Simulation summary

r2SCAN gives a neutral In vacancy defect in TaFe4In [F-43m] (24-site supercell) a mean outward NN displacement Δr around the defect of -0.041 Å and a maximum host-atom displacement of 0.102 Å.

HSE06 gives BaMgAuSi2 [F222] an electronic density of states near the Fermi level (within about 0.4 eV) of 0.245 states/eV per atom.

HSE06 gives substitutional In on the Hg site (site 1 of 3) in MgHg3Zn2Te6 [P3m1] (1 out of 9) a calculated width of the largest electronic gap close to E_F of 0.602 eV and a calculated energy gap between occupied and unoccupied states of 0.000 eV.

PBEsol predicts that ScAgSn(11-20) surface [P-6m2] (7.0 Å thick film) has a work function φ of 4.23 eV.

r²SCAN+rVV10 gives Ru2NiCu(110) surface [P4/mmm] (3.6 Å thick film) (remark: doubtful) an electronic density of states near the Fermi level (within about 0.2 eV) of 1.437 states/eV per atom.

PET-MAD-S 1.6+D3(BJ) (machine-learned potential) gives Pb substituting for Al in In2AlBP4 [Amm2] (1 in 4) a substitutional energy of 2.37 eV.

optPBE-vdW gives CsCuS(100) surface [Cmcm] (7.9 Å thick film) an E_vac − E_VBM of 3.01 eV.

PBEsol gives Ir4PtAl5(110) surface [P4/mmm] (4.1 Å thick film) a specific surface energy of 2.36 J m⁻².

r²SCAN+D3(BJ)-ATM+SOC predicts that PtAg3 [Pm-3m] has an electronic density of states near the Fermi level (within about 0.2 eV) of 0.305 states/eV per atom and an avg. Fermi velocity v_F of 8.914 10⁵ m/s.

TASK predicts that Rb2MgCl2Br2(100) surface [I4/mmm] (7.5 Å thick film) (remark: doubtful: the result may have an error that comes from the set-up or the analysis) has a calculated band gap of 5.66 eV.

HSE06 gives ThTlTe2Br [P21/m] a formation energy per atom of -1.27 eV per atom.

MS-PBEl gives Mo substituting for Ti (site 1 of 3) in Ti5Si [Cmmm] (1 in 30) (remark: doubtful: it includes the strain energy of another functional's geometry) a substitutional energy of 0.23 eV.

r2SCAN predicts that neutral antisite Fe on the P sublattice in W2Fe3P [P6_3/mmc] (36-atom supercell, elemental reference states) has a formation energy of 1.12 eV.

LDA gives WPt2(010) surface [Immm] (7.9 Å thick film) a work function φ of 5.50 eV.

vdW-DF3-opt2 predicts that BSi2As(110) surface [I-42d] (9.0 Å thick film) (remark: doubtful: it includes the strain energy of another functional's geometry) has a specific surface energy of 1.73 J m⁻².

rSCAN predicts that substitutional Si on the O site (4-fold site) in CaIrO3-type magnesium metagermanate (1 out of 30) (remark: doubtful: it includes the strain energy of another functional's geometry) has a substitutional energy of 8.92 eV.